Calculated properties

When cleavage along the (011̄2) plane of Mg (space group P6₃/mmc) (cleaved between atomic layers spaced 0.63 Å apart) is calculated with r2SCAN (remark: not checked against measurements), the relaxed work of separation W_sep in the 1×1 surface cell (both surfaces combined) is 1.585 J m-2, the rigid decohesion energy (sum over both surfaces, no relaxation) is 1.604 J m-2, the peak tensile stress in unrelaxed cleavage is 8.51 GPa, the opening displacement at peak traction is 0.8 Å and the unrelaxed cleavage energy per broken bond is 0.24 eV.

When cleavage through a sheet of Mg on Ir sites in the (111) plane of Ir (space group Fm-3m) (3.91 Mg per nm² or 1 per 4 primitive cells of the plane, neutral cell, cut between atomic planes 2.22 Å apart) is calculated with r2SCAN (remark: not checked against measurements), the relaxed work of separation W_sep (both surfaces combined) is 4.87 J m-2.